Calculated properties

With PBE+U, we obtain for GdZnTl (space group P63/mmc) (remark: doubtful) a DOS within ~0.2 eV of EF of 0.458 states/eV per atom and a spin polarisation near the Fermi level of -13.32 %.
Calculations on IrCuAl6 (space group P-6m2) (under an applied pressure of 5 GPa) with r²SCAN yield a DOS within ~0.2 eV of EF of 0.293 states/eV per atom.
With GGA-PBEsol, we obtain for VPtNi (space group Pmmm) (ε_biax = +1.5% in the (001) plane) a DOS within ~0.2 eV of EF of 0.843 states/eV per atom, a strain energy of 8.406 meV per atom and a mean in-plane stress (negative in compression) of 6.865 GPa.
With r²SCAN, we obtain for a sheet of YNbSe6 a DOS within ~0.2 eV of EF of 0.236 states/eV per atom.
Calculations on Zr6Al2CO (space group C2/m) (ε_biax = -1.2% in the (001) plane) with GGA-PBEsol yield a DOS within ~0.2 eV of EF of 0.634 states/eV per atom, a strain energy of 4.375 meV per atom and a mean in-plane stress (negative in compression) of -3.363 GPa.
Calculations on InGe (space group F-43m) (under an applied pressure of 4 GPa) with GGA-PBE yield a DOS within ~0.2 eV of EF of 0.611 states/eV per atom and an average Fermi velocity of 7.538 10⁵ m/s.
Calculations on Sr2RuNbO6 (space group I4/m) (-2% [110] uniaxial strain) with GGA-PBEsol yield a DOS within ~0.2 eV of EF of 0.330 states/eV per atom, a spin polarisation near the Fermi level of -72.81 %, a max. atomic spin moment ms of 0.746 Bohr magnetons, a strain energy of 4.910 meV per atom and a σ_uniaxial (tensile > 0) of -6.444 GPa.
With RPBE, we obtain for Mn6PtNiN2 (space group P4/mmm) a DOS within ~0.2 eV of EF of 1.180 states/eV per atom.
With LDA, we obtain for NiNbSi2 (space group Pmmm) a DOS within ~0.2 eV of EF of 0.505 states/eV per atom and an average Fermi velocity of 4.214 10⁵ m/s.
With r²SCAN, we obtain for W (space group Im-3m) a DOS within ~0.2 eV of EF of 0.389 states/eV per atom and an average Fermi velocity of 8.459 10⁵ m/s.
With GGA-PBEsol, we obtain for BiPd (space group P63/mmc) (+2.4% [1-100] uniaxial strain, lateral dimensions fixed) a DOS within ~0.2 eV of EF of 0.505 states/eV per atom, an average Fermi velocity of 8.245 10⁵ m/s, a strain energy of 5.048 meV per atom and a σ_uniaxial (tensile > 0) of 2.923 GPa.
With r²SCAN, we obtain for NbAl2 (space group Fm-3m) a DOS within ~0.2 eV of EF of 0.984 states/eV per atom and an average Fermi velocity of 4.148 10⁵ m/s.
With GFN1-xTB (tight binding), we obtain for 1T-WS2 a DOS within ~0.2 eV of EF of 0.378 states/eV per atom, an average Fermi velocity of 4.399 10⁵ m/s and a total-energy difference E − E_R-3m of -3.08 meV per atom.
Calculations on ScSbGe2Te2 (space group P4mm) with PW91 yield a DOS within ~0.2 eV of EF of 0.485 states/eV per atom.
With r²SCAN, we obtain for RuCoPdNi (space group Pmmm) a DOS within ~0.2 eV of EF of 0.440 states/eV per atom, an average Fermi velocity of 4.916 10⁵ m/s, a spin polarisation near the Fermi level of -28.85 % and a max. atomic spin moment ms of 2.255 Bohr magnetons.
With r²SCAN, we obtain for η-AuSn4 (space group Ccce) (+1.5% biaxial strain in the (010) plane) a DOS within ~0.2 eV of EF of 0.423 states/eV per atom, a strain energy of 2.582 meV per atom and a mean in-plane stress (negative in compression) of 0.900 GPa.
With GGA-PBE, we obtain for ZnCdS2 (space group P4/mmm) (remark: doubtful) a DOS within ~0.2 eV of EF of 0.118 states/eV per atom.
Calculations on TaMoSTe3 (space group P3m1) (applied [1-100]–[0001] shear of +0.75%) with rev-vdW-DF2 yield a DOS within ~0.2 eV of EF of 0.617 states/eV per atom, a strain energy of 0.045 meV per atom and a shearing stress (τ) of 0.092 GPa.
Calculations on ReMoS2Te2 (space group P3m1) (ε_biax = -0.8% in the (0001) plane) with GGA-PBEsol yield a DOS within ~0.2 eV of EF of 0.412 states/eV per atom.
With GGA-PBE, we obtain for Pd2Ni2GeSi3 (space group Pm) (-1.5% uniaxial strain along [001]) a DOS within ~0.2 eV of EF of 0.321 states/eV per atom, a strain energy of 1.013 meV per atom and a σ_uniaxial (tensile > 0) of -1.644 GPa.
With WC, we obtain for La2IrSn4 (space group Amm2) a DOS within ~0.2 eV of EF of 0.567 states/eV per atom.
With GGA-PBE, we obtain for LiY2Al (space group Fm-3m) a DOS within ~0.2 eV of EF of 0.830 states/eV per atom and an average Fermi velocity of 2.303 10⁵ m/s.
Calculations on FeCoPtNi (space group Pmmm) (+1.6% biaxial strain parallel to (001), zero out-of-plane strain) with PW91 yield a DOS within ~0.2 eV of EF of 0.729 states/eV per atom, an average Fermi velocity of 3.310 10⁵ m/s, a spin polarisation near the Fermi level of -53.06 %, a max. atomic spin moment ms of 2.967 Bohr magnetons, a strain energy of 9.989 meV per atom and a mean in-plane stress (negative in compression) of 7.126 GPa.
Calculations on AgAl3 (space group Cmmm) with GGA-PBEsol yield a DOS within ~0.2 eV of EF of 0.346 states/eV per atom and an average Fermi velocity of 10.38 10⁵ m/s.